Fe3O6V [Pna21]; r2SCAN+U; magnetic moment: 0.00 μB per atom
CaCuFTe [P4/nmm]; DFT-r2SCAN; calculated band gap: 2.22 eV
berlinite (AlPO4) [P3121]; the RPA on formation and cohesion (on PBEsol's orbitals); RPA-calculated E_form: -2.81 eV atom⁻¹; RPA cohesive energy: 5.51 eV atom⁻¹; vs expt.: formation enthalpy = -1734 kJ/mol (hexagonal, 298.15 K)
PbHfS3 [Pnma]; DFT-HSE06; calculated band gap: 2.02 eV